Computed values

At the r2SCAN meta-GGA level, the Zr-Ti-Pd-Al compound Zr3Ti3Pd16Al7 (No. 123) shows a total magnetic moment per atom of 0.00 μB/atom.
At the r²SCAN+rVV10 level, CdI2-type vanadium(II) chloride shows a crystal density of 3.20 g/cc, an energy relative to competing phases of -194 meV per atom and a cohesive energy of 4.27 eV per atom. Measurements on it find a density of 3.09 g/cm³ (hexagonal) and a cohesive energy of 3.98 eV per atom (heats of formation).
At the r2SCAN meta-GGA level, Hg2Nb8N7 (mercury niobium nitride) (No. 164) shows a volume per atom of 12.3 Å3/atom.
At the r2SCAN meta-GGA level, NiPt2Te3 (C2/m) shows an E_f of -0.22 eV per atom.